With GGA-PBE, we obtain for monoclinic Ca3Ga2N4 [C2/c] (on the lattice of Ca3Al2N4) a mh* (harmonic average over directions) of 0.550 mₑ. With GGA-PBEsol, we obtain for pyrite-type MgTe2 (+3% biaxial strain in the (111) plane, other dimensions held) a mh* (harmonic average over directions) of 0.572 mₑ, a strain-induced change in total energy of 14.73 meV/atom and an average in-plane stress (tensile positive) of 2.590 GPa.